First-principles data

formula  symmetry  theory  result
PtRh5  P4/mmm  r2SCAN  smallest rhodium–rhodium separation d_min 2.67 angstrom; smallest platinum–platinum separation d_min 2.70 angstrom
ordered SrSn1.5Ge0.5  Imm2  r2SCAN  cell volume per atom 31.6 A^3/atom
Ti3LaBa2O9  Cmmm  r²SCAN+U  modulus of rigidity 104 GPa; Young's modulus E 264 GPa; Poisson ratio (ν) 0.26; D_calc 6.16 g/cm3; inverse volume compressibility 185 GPa; Ranganathan–Ostoja-Starzewski anisotropy index 0.02
MgBi2O4  P42/mbc  r²SCAN + SOC  VB spin splitting 0.00 meV; α (VB spin splitting) 0.00 eV Å; conduction-band spin splitting Δ_c 0.00 meV; spin-splitting coefficient α_CB 0.00 eV Å
CaBaSi  P4/nmm  HSE06  calculated E_g 0.46 eV
TaGdO4  Cmc21  r²SCAN shifted to the HSE06 gap  refractive index at 589 nm for light polarized along a 2.14; real part of the refractive index for E ∥ b at 589 nm 2.13; n_c(589 nm) 2.10
CsCl-type AgYb  -  r2SCAN  K_0 53 GPa
tetragonal HgO  -  r2SCAN  average Bader volume of Hg 17.4 Å³; average Bader volume of O 11.3 Å³